LuMnF6 (I4/mmm) | r2SCAN+U | energy separation to the next valence band of the same spin: 1.64 eV
monoclinic sodium calcium uranium sulfide (Na2Ca3US6) (No. 12) | DFT (r2SCAN) | energy separation to the next valence band of the same spin: 0.04 eV
monoclinic potassium samarium neptunium selenide (K2Sm2NpSe6) (No. 12) | r2SCAN+rVV10 | energy separation to the next valence band of the same spin: 0.00 eV
tetragonal Cs3Re2NCl10 (No. 139) | r2SCAN+rVV10 | energy separation to the next valence band of the same spin: 0.00 eV
NpH2Br6 (Pnnm) | r2SCAN+rVV10 | energy separation to the next valence band of the same spin: 0.00 eV
monoclinic thallium manganese plutonium sulfide (TlMnPuS3) (No. 11) | r2SCAN+rVV10 | energy separation to the next valence band of the same spin: 0.24 eV
hexagonal Ba3InRuIrO9 (No. 186) | DFT (r2SCAN) | energy separation to the next valence band of the same spin: 0.00 eV
rhombohedral strontium ruthenium oxide (Sr4RuO6) (No. 167) | DFT (r2SCAN) | energy separation to the next valence band of the same spin: 0.66 eV
triclinic sodium silver tin chloride (Na2AgSnCl8) (No. 2) | r2SCAN+rVV10 | energy separation to the next valence band of the same spin: 0.32 eV
monoclinic potassium cobalt oxide (K6Co2O7) (No. 14) | r2SCAN+U | energy separation to the next valence band of the same spin: 0.00 eV
monoclinic calcium iron niobium oxide (Ca2FeNbO6) (No. 14) | r2SCAN+U | energy separation to the next valence band of the same spin: 0.00 eV
MnGaAlO4 (Cmcm) | r2SCAN+U | energy separation to the next valence band of the same spin: 0.30 eV